Computed values

According to r²SCAN, a sheet of MnSb₂F₁₂ has a maximum site-projected spin moment of 4.257 Bohr magnetons.
According to HSE06, the zincblende AlSb (110) surface (8.8-Å-thick slab) has an ionization potential (IP) of 5.31 eV. When the (110) surface of AlSb (F-43m) is measured, the ionisation energy is 5.22 eV (single crystal, (110) face, 2e+17 carriers per cm³, 300 K, p-type, photoemission threshold).